At the r²SCAN level, cubic Na8SeO3 (Pm-3m, No. 221) shows a computed energy band gap of 2.22 eV.
At the PBEsol+DMFT level, trigonal PtTi2S2Se4 (P3m1, No. 156) (on the lattice of Sn2PtS2Se4) shows a computed energy band gap of 0.00 eV.
According to PBEsol, orthorhombic Al3Pt5 (Cmmm, No. 65) has a computed energy band gap of 0.00 eV.
At the PBEsol level, cubic SrNaAs (F-43m, No. 216) shows a computed energy band gap of 1.27 eV.